Computed values

DFT-LDA gives Ga7P6As [Imm2, no. 44] a hole mass (harmonic mean over directions) of 0.183 m_e.